Q: What does PBE+D3(BJ) give for the (11-20) surface of Zn2SSe [R3m] (5.8 Å film)?
A: The ionisation energy is 5.81 eV.